First-principles data

| formula | symmetry | case | functional | remark | result |
|---|---|---|---|---|---|
| In2AlSbAs2 | Cm | - | r²SCAN | doubtful | hole mass (harmonic mean over directions) 0.105 m_e |
| Hf6NiAl2 | P-62m | - | r²SCAN | - | formation energy -0.37 eV per atom |
| ZrWAg | P4/nmm | - | HISS+SOC | - | volume 18.2 Å³ per atom |
| NaKHgTe | F-43m | - | GGA-PBEsol | - | formation energy -0.66 eV per atom |
| Hf3S2Se3Te | P3m1 | -2.4% biaxial strain in the (0001) plane | rVV10 | - | lowest optical phonon at the zone centre (negative if imaginary) 17.76 cm⁻¹ |
| InGa2Al3As4Sb2 | Cm | +3% uniaxial strain along [100], other dimensions held | r²SCAN | - | lowest optical phonon at the zone centre (negative if imaginary) 48.49 cm⁻¹ |
| Li3UO4 | I4/mmm | +2% uniaxial strain along [100] | r²SCAN | - | volume 10.5 Å³ per atom |
| BaCaZnTe3 | Cmcm | - | GGA-PBEsol | - | calculated smallest direct gap 1.442 eV |
| Hf4CN | Cmmm | - | r²SCAN | - | resistivity at 300 K 23.4 μΩ cm |
| Mg3BN3 (magnesium boron nitride) | P4/mmm | at 5 GPa | GGA-PBEsol | - | elastic constant C33 295.3 GPa; elastic constant C44 12.54 GPa; Poisson's ratio (Hill average) 0.347 |
| Mg5PdZn | P4/mmm | - | SG4 | - | bulk modulus 52 GPa |
| MgPd2 | Fd-3m | - | r²SCAN | - | calculated band gap 0.00 eV |
| In5Sb3S3 | Pmm2 | on the lattice of In5Sb3Se3 | PET-OMat-S (machine-learned potential) | - | lowest optical phonon at the zone centre (negative if imaginary) 24.85 cm⁻¹ |
| AlB2N3 | P-4m2 | +1.5% biaxial strain in the (001) plane, other dimensions held | PET-OMAD-S (machine-learned potential) | - | energy relative to the unstrained cell 6.901 meV/atom; mean in-plane stress, positive in tension 9.904 GPa |
| In3GaTe2SeS | Cm | +6.75% shear strain between [001] and [010] | rVV10 | without LO-TO splitting | highest zone-center phonon frequency 260 cm⁻¹ |
| SrCaRu2Ge2 | P4mm | - | PET-OMAD-S (machine-learned potential) | - | volume 21.3 Å³ per atom |
| RuNiRh | I4mm | - | r²SCAN | - | resistivity at 300 K 11.4 μΩ cm |
| MgVAsO2F8 | Cm | on the lattice of MgNbVO2F8 | r2SCAN+D3(BJ) | without LO-TO splitting | highest zone-center phonon frequency 1125 cm⁻¹ |
| Ti2CSb | P63/mmc | - | rev-vdW-DF2 | - | volume 14.9 Å³ per atom |
| NbNiCuAl | F-43m | - | GGA-PBEsol | - | density of states within about 0.2 eV of the Fermi level 0.582 states/eV per atom; mean Fermi velocity 3.803 10⁵ m/s; shear modulus (Hill average) 54.72 GPa; Young's modulus (Hill average) 149.3 GPa; elastic constant C11 218.9 GPa; elastic constant C12 166.5 GPa |
| Mn2PtNi9 | P-3m1 | - | r²SCAN | - | density of states within about 0.4 eV of the Fermi level 0.799 states/eV per atom; spin polarisation near the Fermi level -56.07 %; highest zone-centre vibration of the computed cell 278.1 cm⁻¹; largest spin moment on one atom 3.728 μB; energy of mixing from MnNi3 and PtNi3 in the Pm-3m structure 15.00 meV/atom |
| Ba2PdO4 | Cmmm | - | MACE-MPA-0 (machine-learned potential) | - | shear modulus (Hill average) 32.21 GPa; Young's modulus (Hill average) 83.72 GPa; Poisson's ratio (Hill average) 0.299; longitudinal speed of sound in a polycrystal 4.643 km/s; transverse speed of sound in a polycrystal 2.484 km/s; elastic Debye temperature 303.2 K |
| Y2HfN3 | P-3m1 | - | r²SCAN | - | resistivity times mean free path, ρλ (along c) 20.31 10⁻¹⁶ Ω m² |
| YScAs2O8 | I-4m2 | - | MACE-MPA-0 (machine-learned potential) | - | bulk modulus 133 GPa |
| BiSbSeTe2 | P2/m | +0.75% uniaxial strain along [010] | r2SCAN+D3(BJ) | - | energy relative to the unstrained cell 0.336 meV/atom; uniaxial stress, positive in tension 0.451 GPa |
| TaNbW6 | P4/mmm | - | WC | doubtful: it includes the strain energy of another functional's geometry | formation energy -0.08 eV per atom |
| TiTeHI | R3m | - | rVV10 | - | formation energy -0.65 eV per atom |
| TaRh4Al5 | P4/mmm | on the lattice of TaNi4Al5 | GGA-PBEsol | - | resistivity at 300 K 9.5 μΩ cm |
| Ag4S3O3 | P1 | -2% biaxial strain in the (100) plane | HSE | - | calculated band gap 0.98 eV |
| MgCdZn4Se2Te4 | C222 | - | vdW-DF3-opt2 | - | mean electron effective mass 0.09 electron masses |
| In5GaN5As | P3m1 | - | GGA-PBEsol | without LO-TO splitting | highest zone-center phonon frequency 600 cm⁻¹ |
| Ag2TlPBr6 | R-3 | - | GGA-PBEsol | doubtful | mean electron effective mass 0.58 electron masses |